- PtS (P42/mmc), +0.75% (001) biaxial strain: GW (G0W0@PBE) calculated smallest direct gap 1.266 eV; vs lab value: unstrained PtS (P42/mmc): optical gap = 0.8 eV (300 K, direct)
- Zr3Nb3Ir2 (Pmm2), using the Ti3Nb3Ir2 cell parameters: DFT (r2SCAN) bulk modulus 289 GPa
- Co4Pt3Mn2 (C2/m): hybrid DFT (HSE06) density of states within about 0.2 eV of the Fermi level 0.305 states/eV per atom, spin polarisation near the Fermi level -30.97 %, largest spin moment on one atom 3.965 μB
- La3Li3Sb4 (I-43d): PET-OMat-S (machine-learned potential) (remark: without LO-TO splitting) highest zone-center phonon 392 cm⁻¹
- Mg2Au2Ga (Immm): r2SCAN+D4 density of states within about 0.2 eV of the Fermi level 0.259 states/eV per atom
- BaCaAl4Se4Te4 (C222), ε_[010] = +1.5%, uniaxial: GLLB-SC calculated smallest direct gap 4.206 eV
- HfTaTi2O8 (C2/m), using the HfTaNb2O8 cell parameters: DFT (r2SCAN) mean distance to the nearest neighbour 2.006 Å, mean distance from the Ti site to its 6 nearest neighbours 2.045 Å
- Co2Pt3Ni2 (Cm): MACE-MPA-0 (machine-learned potential) shear modulus (Hill average) 85.73 GPa, Young's modulus (Hill average) 228.5 GPa, Poisson's ratio (Hill average) 0.333, longitudinal speed of sound in a polycrystal 4.830 km/s, transverse speed of sound in a polycrystal 2.417 km/s, elastic Debye temperature 341.0 K
- RuZrNbN2 (R3m), -2% uniaxial strain along [0001]: MACE-MPA-0 (machine-learned potential) energy relative to the unstrained cell 3.861 meV/atom, uniaxial stress, positive in tension -4.918 GPa
- LuHI2 (P63/mmc): rev-vdW-DF2 density 7.082 g/cm³, mean distance to the nearest neighbour 2.659 Å, lattice constant a 3.896 Å, lattice constant c 15.33 Å, mean distance from the Lu site to its 3 nearest neighbours 2.249 Å
- ScPtAu2 (P4/mmm), using the ScPtPd2 cell parameters: AM05 density of states within about 0.2 eV of the Fermi level 0.807 states/eV per atom, mean Fermi velocity 2.949 10⁵ m/s
- Nb2AuC (P63/mmc), +1% (11-20) biaxial strain: MS-B86bl density of states within about 0.2 eV of the Fermi level 0.522 states/eV per atom
- Ba4SO3 (P-43m): hybrid DFT (HSE06) calculated band gap 3.57 eV
- spinel ZnGa2O4 (Fd-3m), +1.5% biaxial strain in the (001) plane: DFT (PBEsol) (remark: doubtful) hole mass (harmonic mean over directions) 1.638 m_e
- TiMo2TaS8 (P-6m2), -0.8% uniaxial strain along [1-100]: rev-vdW-DF2 density of states within about 0.4 eV of the Fermi level 0.308 states/eV per atom, energy relative to the unstrained cell 0.719 meV/atom, uniaxial stress, positive in tension -1.394 GPa
- Ba2AgAuTe2F2 (P-4m2): DFT (PBEsol) formation energy -1.95 eV per atom